| crystal | system | method | remark | result |
|---|---|---|---|---|
| interstitial F in amorphous InGaZnO4 of low density (5.53 g/cm³) | mean over sites | HSE06 (relaxed in HSE06) + transition-state theory with r²SCAN prefactors | a learned potential made the glass; not checked against measurements; a lower hop is often missed; one hop doesn't show how mobile it is | log10 of the lowest-barrier hop's rate per second (charge -1, F moves to another place, at 100 °C) -2.1; log10 of the lowest-barrier hop's rate per second (charge -1, F moves to another place, at 250 °C) 2.2; log10 of the lowest-barrier hop's rate per second (charge -1, F moves to another place, at 400 °C) 4.6 |
| O-vacancy–H complex, i.e. one H sitting in V_O, in a-In2O3 (150 atoms per supercell) | average over sites | HISS + transition-state theory with r²SCAN prefactors | a learned potential made the glass; not checked against measurements; only 5 of 12 sites gave a value; in r2SCAN it would probably ionise first at some sites | log10 of the lowest-barrier hop's rate per second (charge +1, from H on metal to a hydroxyl, at 100 °C) -3.4; log10 of the lowest-barrier hop's rate per second (charge +1, from H on metal to a hydroxyl, at 250 °C) 1.4; log10 of the lowest-barrier hop's rate per second (charge +1, from H on metal to a hydroxyl, at 400 °C) 4.1 |